DFT results

| Formula | Symmetry | Method | Result |
|---|---|---|---|
| AgAu5 | #65 | r2SCAN | elastic stiffness C11 162 GPa; elastic stiffness C12 134 GPa; elastic stiffness C13 141 GPa; elastic stiffness C22 162 GPa; elastic stiffness C23 134 GPa; elastic stiffness C33 164 GPa |
| Ce2PaO4Se | #123 | r²SCAN+U | Ce local moment 0.95 μB; Pa local moment 0.71 μB |
| corundum-type Lu2S3 | - | r2SCAN | average Bader volume of Lu 14.0 Å^3; average Bader volume of S 30.1 Å^3 |
| Ta3Co4B7 | #63 | r2SCAN | electron occupation of the 5d subshell per tantalum atom 3.9; occupied Ta 5d band center relative to the Fermi level -4.03 eV; electron occupation of the 3d subshell per cobalt atom 7.8; occupied Co 3d band center relative to the Fermi level -2.47 eV; electron occupation of the 2p subshell per boron atom 2.6; occupied B 2p band center relative to the Fermi level -5.38 eV |